Task: estimate the B3LYP-D4/C-PCM with 12 explicit outer waters result for [Ga(C<sub>5</sub>H<sub>7</sub>O<sub>2</sub>)<sub>2</sub>(H<sub>2</sub>O)<sub>2</sub>]+ in water (octahedral, singlet, ligand bound by 4 carbonyl O; ligand, in any protonation state: acetylacetonate).
Answer: average Ga–O_carbonyl distance 1.977 Å, mean Ga–O(H2O) bond length 1.994 Å, n<sub>HB</sub> donated to outer-shell waters 4 and number of H-bonds accepted from outer-shell waters 5